First-principles data

A (11-20) slab of Ga2NAs (P3m1, trigonal) (d_slab = 5.4 Å) was studied in PET-OMAD-S (machine-learned potential), where its surface energy γ equals 0.39 J m-2.
Within r2SCAN, a (101) slab of RhPb2 (I4/mcm, tetragonal) (d_slab = 6.6 Å) is found to have a surface energy γ of 0.60 J m-2.
Within r2SCAN+D3(BJ), the (10-10) surface of In5GaN6 (P31m) (10.4 Å film) (remark: doubtful: it includes the strain energy of another functional's geometry) is found to have a surface energy γ of 1.75 J m-2.
The (001) surface of β-SbO2 (C2/c) (9.1 Å film) was studied in r2SCAN, where its surface energy γ equals 1.77 J m-2.